Computed values

underdense amorphous InGaZnO₄ of density 5.24 g/cm³, Ga atom (bonded to 4 O at 1.82 to 1.89 Å), quenched, defect-free, sample ID 5
functional: LAK on r2SCAN geometries
remark: such values missed their lab check; a learned potential made the glass
C_Q(⁷¹Ga): 10.8 MHz

amorphous In-Ga-Zn oxide (In:Ga:Zn = 1:3:6), Ga atom (bonded to 4 O at 1.79 to 1.89 Å), defect-free, quenched sample 3
functional: r²SCAN
remark: such values missed their lab check; a learned potential made the glass
C_Q(⁷¹Ga): -15.7 MHz
electric field gradient asymmetry parameter: 0.46

Ga₂O₃ (amorphous), Ga atom (bonded to 4 O; 3.41 Å from the defect) at interstitial H (charge +1; as a hydroxyl; nearest metals Ga at 2.4 Å, Ga at 2.6 Å, Ga at 2.6 Å, Ga at 3.1 Å and Ga at 3.4 Å)
functional: r²SCAN
remark: such values missed their lab check; a learned potential made the glass; includes a lasting rearrangement of the glass
C_Q(⁷¹Ga): 24.2 MHz
electric field gradient asymmetry parameter: 0.64

amorphous In-Ga-Zn oxide (In:Ga:Zn = 2:1:1), Ga atom (bonded to 4 O; 2.81 Å from the defect) at an O vacancy (charge 0; the missing O was bonded to 1 In and 2 Ga; nearest metals In at 1.5 Å, Ga at 1.7 Å, Ga at 2.8 Å, Zn at 3.2 Å and Zn at 3.3 Å)
functional: r²SCAN
remark: such values missed their lab check; a learned potential made the glass; the sign means little, as η is near 1
C_Q(⁷¹Ga): -13.8 MHz
electric field gradient asymmetry parameter: 0.97

amorphous indium gallium zinc oxide with an atomic ratio of In:Ga:Zn = 4:2:3, Ga atom (bonded to 5 O; 3.73 Å from the defect) at an O vacancy (charge +2; the missing O was bonded to 2 In and 2 Zn; nearest metals In at 2.2 Å, Zn at 2.3 Å, Zn at 2.4 Å, In at 2.5 Å and In at 3.4 Å)
functional: HSE06 on r2SCAN geometries
remark: such values missed their lab check; a learned potential made the glass
C_Q(⁷¹Ga): -13.0 MHz

amorphous indium gallium oxide with an atomic In:Ga ratio of 1:1, Ga atom (bonded to 5 O; 3.42 Å from the defect) at an O vacancy holding two H (charge +2; as one H on metal and a hydroxyl; the missing O was bonded to 1 In and 2 Ga; nearest metals In at 2.0 Å, Ga at 2.2 Å, Ga at 2.2 Å, Ga at 3.2 Å and In at 3.3 Å)
functional: r²SCAN
remark: such values missed their lab check; a learned potential made the glass; the structure isn't a minimum in HSE06
C_Q(⁷¹Ga): -15.0 MHz
electric field gradient asymmetry parameter: 0.89

amorphous gallium zinc oxide with an atomic Ga:Zn ratio of 1:2, Ga atom (bonded to 4 O; 3.91 Å from the defect) at an O vacancy (charge +2; the missing O was bonded to 2 Ga and 2 Zn; nearest metals Ga at 2.1 Å, Zn at 2.4 Å, Zn at 2.8 Å, Ga at 3.0 Å and Zn at 3.4 Å)
functional: HSE06 on r2SCAN geometries
remark: such values missed their lab check; a learned potential made the glass; includes a lasting rearrangement of the glass
C_Q(⁷¹Ga): 24.5 MHz

amorphous gallium zinc oxide with an atomic Ga:Zn ratio of 5:1, Ga atom (bonded to 5 O; 3.19 Å from the defect) at an O vacancy holding two H (charge +2; as one H on metal and a hydroxyl; the missing O was bonded to 2 Ga and 2 Zn; nearest metals Ga at 1.8 Å, Zn at 2.2 Å, Ga at 2.3 Å, Zn at 2.5 Å and Ga at 3.2 Å)
functional: LAK on r2SCAN geometries
remark: such values missed their lab check; a learned potential made the glass
C_Q(⁷¹Ga): -19.4 MHz